Computed values

tetragonal AlAuCs2F6 (I4/mmm); r2SCAN; net magnetization 0.00 μB per atom